| compound | symmetry | method | mixing energy relative to AlN and GaN in the Fm-3m structure [meV atom⁻¹] |
|---|---|---|---|
| AlGaN₂ | P4/mmm | r2SCAN | 40.90 |